Simulation summary

hydroxylated anatase TiO2(001) [4.7 terminal OH nm⁻², 3.1 OH nm⁻² → F], reaction OH(surface) + 1/2 F2(g) → F(surface) + 1/2 O2(g) + 1/2 H2(g), 1.28 nm² cell / rev-vdW-DF2//r²SCAN+rVV10 (remark: not checked against measurements; a rebuilt layer, which a real surface needn't reach) / mean energy change of the reaction on going from zero to this coverage -0.66 eV
α-SiO2(0001) (quartz, bare siloxane termination + 1.4 adsorbed HCl per nm²), reaction HCl(g) → HCl(surface, split or whole), 1.44 nm² cell / RPBE//r²SCAN+rVV10 (remark: not checked against measurements; a rebuilt layer, which a real surface needn't reach) / mean energy change of the reaction on going from zero to this coverage -0.66 eV / avg. reaction energy, initial coverage 0.7 nm⁻², final coverage as stated -0.65 eV